According to HSE06 hybrid DFT, TlPaO₃ (No. 221) has a computed VBM–CBM gap of 4.15 eV.

According to r2SCAN+rVV10, a (100)-oriented Al₂Te₃ surface (No. 9) has a specific surface energy of 0.50 J/m2.

According to r2SCAN+rVV10, a (11-20)-oriented CsZrTe₂ surface (No. 166) has a workfunction of 2.70 eV.

At the r2SCAN meta-GGA level, Sr3MgSi2O8 (C2/c) shows a total magnetic moment per atom of 0.00 μ_B/atom.

At the HSE06 hybrid DFT level, pyrochlore Sc₂Si₂O₇ shows a formation energy per atom of -3.24 eV per atom.

According to r2SCAN meta-GGA, CsCuTe (No. 63) has a density of 4.37 g/cm³, an E_hull (compound itself excluded from the hull) of 106 meV/atom and a cohesive energy Ec of 2.92 eV per atom.

According to r2SCAN+U, Rb2CoSi3O9 (P-1) (remark: the magnetic order is undecided) has a total magnetic moment per atom of 0.07 μ_B/atom.

According to r2SCAN+rVV10, CsCo4Ge3 (P4/mmm) has a K0 of 56 GPa.

According to r2SCAN+rVV10, a (10-11)-oriented GeSi₃ surface (No. 164) (remark: may be polar) has a specific surface energy of 1.42 J/m2.

At the HSE06 hybrid DFT level, Ba₅Hf₃C₂O₁₀ (No. 51) shows a computed Eg (with SOC) of 3.69 eV.

According to r2SCAN meta-GGA, a (001)-oriented Nb₈Si₁₁As₅ surface (No. 38) has a specific surface energy of 0.86 J/m2.

According to r2SCANh, Cd₁₅SnGe₁₆N₃₂ (No. 1) has a total magnetic moment per atom of 0.00 μ_B/atom.

At the r2SCAN+rVV10 level, Ga₂GeSiTe₂ (No. 160) shows a total magnetic moment per atom of 0.00 μ_B/atom.

At the r2SCAN meta-GGA level, a (001)-oriented Ta₂NbBi surface (No. 129) shows a specific surface energy of 0.11 J/m2.

Experimentally, BaWO4 (I41/a) has a density of 6.35 g/cm³ (tetragonal). According to r2SCAN+rVV10, scheelite-type BaWO₄ (No. 88) has a density of 6.45 g/cm³, an E_hull (compound itself excluded from the hull) of -67 meV/atom and a cohesive energy Ec of 6.57 eV per atom.

At the r2SCAN meta-GGA level, Hf₃Co₄Be₇Si (No. 225) (remark: the magnetic order is undecided) shows a site magnetic moment (max.) of 0.33 μB, a spontaneous magnetization of 0.00 T, an absolute spin polarisation at the Fermi level of 0.00 % and a ferromagnetic stabilization energy relative to the lowest competing magnetic order of -1 meV per magnetic atom.

At the r2SCAN meta-GGA level, Ca₂MoO₅ (No. 5) shows a formation energy per atom of -2.80 eV per atom.

According to r2SCAN meta-GGA, Hf3TaC4 (C2/m) has a density of 13.13 g/cm³, an E_hull (compound itself excluded from the hull) of -3 meV/atom, a cohesive energy Ec of 8.21 eV per atom and a density of states at the Fermi energy of 0.18 per eV per atom.

At the r2SCAN meta-GGA level, La₆Zn₂O₆Te₂Se₃ (No. 44) shows a shear elastic modulus of 38 GPa and an elastic modulus (E) of 97 GPa.

According to r2SCAN meta-GGA, Mn₃Pd₆Sn (No. 12) has a formation energy per atom of -0.51 eV per atom.

According to r2SCAN+U+rVV10, Cu₅O₄(O₂) (No. 2) has a mean atomic volume of 9.8 Å³ per atom.

According to r2SCAN+rVV10, CaSnF₆ (No. 163) has a formation energy per atom of -3.35 eV per atom.

At the r2SCAN meta-GGA level, BaBiO₃ (No. 58) shows a total magnetic moment per atom of 0.00 μ_B/atom.

At the r2SCAN meta-GGA level, Sr₁₆Ca₈NiTi₂₃O₇₂ (No. 123) shows a total magnetic moment per atom of 0.00 μ_B/atom.